{"formula": "Mn1 Ni6 Pt1", "sg": "P4/mmm", "xc": "GGA-PBEsol", "remark": "doubtful", "mass per unit volume [g/cm3]": 11.12, "avg. NN distance rNN [Å]": 2.486, "a-axis length [Å]": 3.554, "c [Å]": 7.118, "⟨d⟩ from the Ni site to its 12 NNs [Å]": 2.514}